2H-WSe2 (P63/mmc) with Ru on 4.17% of the W sites (6.7×10²⁰ cm⁻³), bulk layered crystal, periodic array of neutral dopants, at the undoped r2SCAN+rVV10 lattice, site symmetry mm2, no spin-orbit coupling by HSE06 on r2SCAN+rVV10 geometries (remark: not checked against measurements; another form is close in energy, and other methods may prefer it; one dopant per cell can't show mixed charge states) => number of free carriers per dopant in the host's bands 0.00
free-standing α-PbO2-type (Pbcn) TiO2(001) slab with 2 cation layers, indexed on a 4.5 × 5.5 × 4.9 Å cell, bare by r2SCAN+rVV10 (remark: not checked against measurements; the film left that phase as it relaxed, and what it became depends on the search) => spacing between cation layers 1 and 2 (counted from the surface, mean of both faces) 2.040 Å
amorphous In-Ga-Zn oxide (In:Ga:Zn = 10:1:1), O atom (bonded to 3 In; 3.13 Å from the defect) at interstitial H (charge -1; as a hydroxyl; nearest metals Ga at 2.5 Å, In at 2.7 Å, In at 2.9 Å, In at 2.9 Å and In at 2.9 Å) by LAK on r2SCAN geometries (remark: such values missed their lab check; a learned potential made the glass; metals trap two of the electrons, and in HSE06 such forms are almost never as stable as charge +1) => quadrupole coupling C_Q of ¹⁷O 4.21 MHz
SiH3N(CH3)2* → SiH2N(CH3)2* + H* on the Ni-terminated (100) surface of δ-Ni2Si (b < a < c setting) with 5.7 CO/nm² preadsorbed, 1.05 nm² cell by rev-vdW-DF2 (remark: the layer rearranges into a higher form than its reference, and a lower one may exist) => Si-H distance in the transition state (breaking bond) 2.06 Å, magnitude of the transition state's imaginary frequency (rigid slab) 306 cm-1, net Bader charge on the adsorbate in the transition state 0.17 e
reaction TiCpCl3* → TiCpCl2* + Cl* on Al-terminated Al3Ti(110) precovered with 7.1 CH3 per nm², 1.4 nm² cell by optB88-vdW//rev-vdW-DF2 (remark: the same calculation in rev-vdW-DF2 missed its lab check on clean surfaces' barriers; the layer has a lower arrangement that the search missed; the saddle has no imaginary mode on a rigid slab; the program warned about an electronic state; the search may have missed a lower arrangement of the layer; the layer is metastable) => energy of the transition state relative to the gas-phase reactant 0.37 eV
protolytic elimination of CH4 from In(CH3)3 + CH3SH to form In(CH3S)(CH3)2 in the gas phase by transition-state theory with Eckart tunneling on ωB97M-V//ωB97X-D3(BJ) (remark: this method missed its lab check on rates) => log10 of the rate constant in cm³ molecule⁻¹ s⁻¹ (100 °C, high-pressure limit) -20.7, log10 of the rate constant in cm³ molecule⁻¹ s⁻¹ (200 °C, high-pressure limit) -19.5, log10 of the rate constant in cm³ molecule⁻¹ s⁻¹ (300 °C, high-pressure limit) -18.6, log10 of the rate constant in cm³ molecule⁻¹ s⁻¹ (400 °C, high-pressure limit) -18.0
Ge(001)-(2×1):H, reaction SiCl4(g) + H* → SiCl3* + HCl(g) (exchange with a surface group; the two bonds swap partners) at a surface Ge atom, 2.56 nm² cell by rev-vdW-DF2//r2SCAN+rVV10 (remark: not checked against measurements) => reaction energy (from the separated reactants to the separated products) 0.19 eV
In-Ga-Zn oxide (amorphous, 5:1:6 metal atomic ratio), In atom (bonded to 5 O at 2.07 to 2.14 Å), defect-free, quenched sample 5 by r2SCAN with semicore states (remark: such values missed their lab check, which had only other elements; a learned potential made the glass) => quadrupole coupling C_Q of ¹¹⁵In 187 MHz
amorphous In-Ga oxide (In:Ga = 1:2), O atom (bonded to 3 Ga; 2.86 Å from the defect) at an O vacancy holding one H (charge -1; as H on metal; the missing O was bonded to 3 Ga; nearest metals Ga at 1.9 Å, Ga at 2.2 Å, Ga at 2.5 Å, Ga at 2.5 Å and Ga at 2.9 Å) by LAK on r2SCAN geometries (remark: such values missed their lab check; a learned potential made the glass; metals trap two of the electrons, and in HSE06 such forms are almost never as stable as charge +1; includes a lasting rearrangement of the glass) => quadrupole coupling C_Q of ¹⁷O 6.20 MHz
ferroelectric Pca2_1 HfO2(001) film sandwiched between C-terminated TiC(111) electrodes under short-circuit conditions, 8 cation planes thick, rock-salt TiC strained to fit the film, single domain, polarization counted from cubic fluorite by PBEsol with a finer k-mesh on r2SCAN+rVV10 geometries (remark: the same calculation in r2SCAN+rVV10 missed its lab check; an electrode reconstructed; an interface reacted; includes any change in the interface's bonding) => change in the electron barrier on polarization switching (pointing away from the electrode minus toward it) -1.13 eV
CF2 adsorbed on a chlorinated α-Al2O3(0001) surface with 5.1 Cl per nm² in terminal sites and 5.1 OH per nm² in bridging sites, coverage 0.73 per nm², intact by ωB97M-V//r2SCAN+rVV10 (remark: not checked against measurements; at best metastable, as a reacted form is lower in r2SCAN+rVV10; a bond of the surface opens) => adsorption energy (negative if bound) -0.58 eV
α-cristobalite SiO2(101) slab bearing 4.9 single silanols (≡Si-OH) per square nanometer of surface, band of the Hf-O stretch of OH bonded to Hf (mixed with the motion of the slab's own bonds; Hf-O stretch of O bonded to Hf and Si; 2 modes per cell) at the reacting site after the step O-Hf(C5H5)2Cl* + H2O → O-Hf(C5H5)2(OH)* + HCl (earlier: HfCp2Cl2 binds at O-H and loses Cl as HCl), 1.6 nm² cell by PBEsol (remark: another conformer than in r2SCAN+rVV10; the product may have lower forms) => mean length of the stretching bonds 2.015 Å
HfSSe/SnS2 van der Waals bilayer in AbC BcA stacking, upper HfSSe layer with Se facing SnS2, S facing vacuum and Hf in between, sites lettered from the bottom, anions in capitals, strained to a common lattice by HSE06 on r2SCAN+rVV10 geometries (remark: not checked against measurements) => valence band maximum relative to the vacuum above (at Γ) -6.292 eV, share of the valence band maximum on layer 1 from the bottom 0.00 %, share of the valence band maximum on layer 2 from the bottom 100 %, conduction band minimum relative to the vacuum above (at M) -4.958 eV, share of the conduction band minimum on layer 1 from the bottom 62 %, share of the conduction band minimum on layer 2 from the bottom 38 %
the aqueous equilibrium [Ag(C3H4N2)(H2O)3]⁺ + C3H4N2 ⇌ [Ag(C3H4N2)2]⁺ + 3 H2O, ligand, in any protonation state: pyrazole by LC-ωPBE-D3(BJ)/SMD//B3LYP-D4 with no outer waters (remark: the same calculation in ωB97M-V/SMD missed its lab check; the method's mean absolute error on like measurements is 10.4 log units) => log10 of the binding constant at 25 °C 8.2
diamond (carbon), V_C-B_C complex, net spin 1 μB at charge 0 and 2 μB at charge -1 by HISS (remark: this method missed its lab check) => transition level above valence band (0/-1) 2.14 eV, transition level below conduction band (0/-1) 3.87 eV
In-Ga-Zn oxide (amorphous, 1:4:1 metal atomic ratio), O atom (neighbours Ga at 1.82 Å (which has 4 O), Ga at 1.98 Å (5 O), In at 2.22 Å (5 O)), defect-free, quenched sample 7 by r2SCAN (remark: not checked against measurements; a learned potential made the glass) => initial-state O 1s binding-energy shift (relative to its element's mean in the defect-free film) -0.21 eV